crystal	space group	method	electron band mass [m_e]
BaPbS2O6	P21/m	DFT (PBEsol)	1.32